Computed values

We ran DFT (PBE) on Mn2CrCP in No. 63 and found that its largest atomic spin magnetic moment is 2.000 μ_B.